DFT results

Al$_{2}$AgIr$_{2}$CoTi$_{2}$ (P$\bar{4}$m2, No. 115)
functional: r2SCAN+SOC
magnetic anisotropy energy density: -0.91 MJ/m³
magnetic anisotropy energy (MAE): -0.66 meV per magnetic atom

Sc5Co4Ir (P4/mmm)
functional: r2SCAN+SOC
magnetic anisotropy energy density: -0.038 MJ/m³
magnetic anisotropy energy (MAE): -0.0094 meV per magnetic atom

Al$_{3}$VHf$_{2}$ (R$\bar{3}$m, No. 166)
functional: r2SCAN+SOC
magnetic anisotropy energy density: 0.83 MJ/m³
magnetic anisotropy energy (MAE): 0.54 meV per magnetic atom

Cs2PbMnCl6 (Fm-3m)
functional: r2SCAN+SOC
magnetic anisotropy energy density: -0.012 MJ/m³
magnetic anisotropy energy (MAE): -0.023 meV per magnetic atom

Cr$_{2}$Na$_{3}$H$_{9}$ (P$\bar{3}$m1, No. 164)
functional: r2SCAN+SOC
magnetic anisotropy energy density: -0.018 MJ/m³
magnetic anisotropy energy (MAE): -0.0082 meV per magnetic atom

CoSc$_{2}$As$_{2}$ (P6$_{3}$/mmc, No. 194)
functional: r2SCAN+SOC
magnetic anisotropy energy density: 0.056 MJ/m³
magnetic anisotropy energy (MAE): 0.031 meV per magnetic atom

AgPt$_{9}$V$_{2}$ (P4/mmm, No. 123)
functional: r2SCAN+SOC
magnetic anisotropy energy density: 3.47 MJ/m³
magnetic anisotropy energy (MAE): 2.0 meV per magnetic atom

FeCo2InC (P4/mmm)
functional: r2SCAN+SOC
magnetic anisotropy energy density: -0.99 MJ/m³
magnetic anisotropy energy (MAE): -0.12 meV per magnetic atom